A Zn atom (bonded to 5 O; to 4 O without the defect; 3.67 Å from the defect) at interstitial H (charge -1; as H on metal; nearest metals Zn at 1.6 Å, Zn at 1.7 Å, Zn at 2.7 Å, Zn at 2.9 Å and Zn at 3.0 Å) in Ga-Zn-O in the amorphous phase (Ga:Zn at. ratio 1:5) was studied in DFT (r2SCAN) (remark: such values missed their lab check; a learned potential made the glass; usually not the lowest form at this charge; includes a lasting rearrangement of the glass; the sign means little, as η is near 1), where its quadrupole coupling C_Q of ⁶⁷Zn equals 15.6 MHz and its field-gradient asymmetry η equals 0.90. Within HSE06 on r2SCAN geometries, a Zn atom (bonded to 4 O; 3.94 Å from the defect) at an O vacancy holding two H (charge 0; as two H on metals; the missing O was bonded to 4 Zn; nearest metals Zn at 1.7 Å, Zn at 2.0 Å, Zn at 2.1 Å, Zn at 2.6 Å and In at 3.1 Å) in amorphous In-Zn oxide (In:Zn = 1:5) (remark: such values missed their lab check; a learned potential made the glass) is found to have a quadrupole coupling C_Q of ⁶⁷Zn of -17.1 MHz.